DFT results

Ga/V co-substituted Pca2₁ Hf0.5Zr0.5O2 (Ga on 9.38% of cation sites, V on 9.38% of cation sites), σ = 0, Hf13Zr13Ga3V3O64 SQS (one configuration), monodomain, direction 1 = longest axis, direction 3 = +P defined from the fluorite structure by DFT (PBEsol) (remark: not checked against measurements) → elastic stiffness constant C11 235 GPa, elastic stiffness constant C22 336 GPa, elastic stiffness constant C33 342 GPa, elastic stiffness constant C23 128 GPa, elastic stiffness constant C13 77 GPa, elastic stiffness constant C12 98 GPa